When B4Cr2TaV3 in I4/m is calculated with DFT (r2SCAN), the formation energy is -0.69 eV/atom. When O4Y3 in C2/m is calculated with r2SCAN+rVV10, the formation energy is -3.69 eV/atom.